First-principles data

crystal	symmetry	case	theory	remark	result
ordered In0.75Ga0.25Sb	P-43m, No. 215	at 300 K	r2SCAN+rVV10	-	cubic anharmonic force as a percentage of the harmonic force at classical thermal displacements 18; four-phonon percentage of the total scattering rate of heat-carrying phonons 20; percentage of κ_lat carried by phonon coherences 1
Mg4ZrN4	P-1	-	DFT (r2SCAN)	-	Mg phonon band center 308 cm-1; Zr phonon band center 241 cm-1; N phonon band center 479 cm-1
CoAuS2	P63/mmc	-	HSE06 with spin–orbit coupling	-	undoped electrical conductivity over relaxation time at 600 K 0.00011 ×10¹⁸ per Ω m s; undoped electrical conductivity over relaxation time at 900 K 0.0093 ×10¹⁸ per Ω m s
ScGa2	Imma	-	DFT (r2SCAN)	-	square root of the per-axis mean-square displacement (MSD) of Sc at 298 K 0.081 Å; square root of the per-axis mean-square displacement (MSD) of Ga at 298 K 0.090 Å
MgSiO3	Pbcn	at 300 K	DFT (r2SCAN)	-	median free path ℓ of the phonons that carry heat 13 nm; thermal-conductivity-weighted median phonon group velocity 3.9 km/s; median τ of heat-carrying phonons 3.2 ps
Ba2SrCo2O6	R-3m, No. 166	-	r2SCAN+U	has imaginary modes	wavenumber of the most imaginary phonon mode -132 cm-1; maximum phonon wavenumber 784 cm-1; highest long-wavelength LO phonon frequency ωLO 765 cm-1
Sr8CaP6	R-3, No. 148	holes in the valence band	r2SCAN with spin–orbit coupling	The undoped crystal's own electrons and holes change the coefficient by 10 μV/K or more up to 10¹⁸ per cm³ at 900 K, and the second set's often at heavier doping and lower temperature too. Those values hang on the gap, and on giving electrons and holes the same relaxation time. r2SCAN usually makes a gap too narrow. HSE06 gives these bands a gap of 1.23 eV	Seebeck coefficient at 300 K and a carrier concentration of 1e+18 cm⁻³ 455 μV/K; Seebeck coefficient at 300 K and a carrier concentration of 1e+19 cm⁻³ 262 μV/K; Seebeck coefficient at 300 K and a carrier concentration of 1e+20 cm⁻³ 101 μV/K; Seebeck coefficient at 300 K and a carrier concentration of 1e+21 cm⁻³ 24 μV/K
ordered chalcopyrite ZnSnP2	-	-	DFT (r2SCAN)	-	average linear thermal expansion coefficient at 100 K 2.1 ppm/°C; average linear thermal expansion coefficient at 200 K 5.1 ppm/°C; average linear thermal expansion coefficient at 300 K 6.2 ppm/°C; average linear thermal expansion coefficient at 400 K 6.7 ppm/°C; average linear thermal expansion coefficient at 500 K 6.9 ppm/°C; average linear thermal expansion coefficient at 700 K 7.1 ppm/°C